Computed values

beta-Ga₂O₃, complex formed by an Al dopant on a Ga site and a Ca dopant on a Ga site (Al_Ga–Ca_Ga), charge 0, spin 1/2, on the Ga site with 6 O at a mean 2.00 Å and the Ga site with 6 O at a mean 2.00 Å, about C1 symmetry, nucleus: Ga with 4 O at 1.79 to 1.88 Å, 3.37 Å from the atom with the most spin by DFT-HSE06 (remark: the isotropic part lacks core polarization) -> isotropic hf interaction constant a of ⁶⁹Ga -6.94 MHz, Ga-69 dipolar hyperfine constant A_dip (A∥ = A_iso + 2A_dip) 0.48 MHz
hexagonal GaN, complex formed by a Be dopant on a Ga site and a Ga-site vacancy (Be_Ga–V_Ga), charge -2, spin 1, about C1 symmetry, nucleus: Ga with 4 N at 1.92 to 1.96 Å, 5.23 Å from the atom with the most spin by DFT-HSE06 (remark: the isotropic part lacks core polarization) -> isotropic hf interaction constant a of ⁶⁹Ga -50.8 MHz, Ga-69 dipolar hyperfine constant A_dip (A∥ = A_iso + 2A_dip) 0.48 MHz